[CHGNet 0.3.0 (machine-learned potential)] AlGaN2 (space group #156), +1% uniaxial strain along [0001]: strain-induced change in total energy = 0.822 meV/atom, uniaxial tensile stress (negative in compression) = 2.401 GPa
[PET-OMat-S (machine-learned potential)] ReW3V4Zr4 (space group #12), +2% uniaxial strain along [100], other dimensions held: strain-induced change in total energy = 4.598 meV/atom, uniaxial tensile stress (negative in compression) = 4.191 GPa
[PET-OMat-S (machine-learned potential)] Co5Fe3 (space group #25), +1.6% biaxial strain in the (010) plane: strain-induced change in total energy = 3.243 meV/atom, half-trace of the in-plane stress tensor (compression negative) = -2.783 GPa
[GFN1-xTB (tight binding)] AlGaP2 (space group P3m1), -2% biaxial strain in the (0001) plane: strain-induced change in total energy = 8.920 meV/atom, half-trace of the in-plane stress tensor (compression negative) = -3.406 GPa
[r²SCAN] ThGeSe (space group #139), +2.4% uniaxial strain along [100], other dimensions held: strain-induced change in total energy = 7.021 meV/atom, uniaxial tensile stress (negative in compression) = 3.794 GPa
[SevenNet-l3i5 (machine-learned potential)] PbSnO3 (lead metastannate) (space group #87), -3% biaxial strain in the (001) plane: strain-induced change in total energy = 5.761 meV/atom, half-trace of the in-plane stress tensor (compression negative) = -1.790 GPa
[PET-OMat-S (machine-learned potential)] BaZn2Sn2 (space group P4/nmm), +2% biaxial strain in the (001) plane: strain-induced change in total energy = 3.797 meV/atom, half-trace of the in-plane stress tensor (compression negative) = 1.144 GPa
[GGA-PBE] In3GaAl2N6 (space group P3m1), +1.6% uniaxial strain along [11-20]: strain-induced change in total energy = 1.981 meV/atom, uniaxial tensile stress (negative in compression) = 2.999 GPa
[GGA-PBE] Nb2Ta2Li3NaO12 (space group #8), +1.5% biaxial strain in the (001) plane: strain-induced change in total energy = 2.240 meV/atom, half-trace of the in-plane stress tensor (compression negative) = 1.775 GPa
[revPBE+D3] zinc-blende cadmium sulfide (space group #216), -0.75% uniaxial strain along [111]: strain-induced change in total energy = 0.272 meV/atom, uniaxial tensile stress (negative in compression) = -0.475 GPa
[MACE-MPA-0 (machine-learned potential)] Fe7Pt8Ni (space group Cmmm), -1% biaxial strain in the (001) plane: strain-induced change in total energy = 3.133 meV/atom, half-trace of the in-plane stress tensor (compression negative) = -3.585 GPa
[GGA-PBEsol] CeTh2O6 (space group #71), +1.6% uniaxial strain along [001]: strain-induced change in total energy = 2.321 meV/atom, uniaxial tensile stress (negative in compression) = 3.284 GPa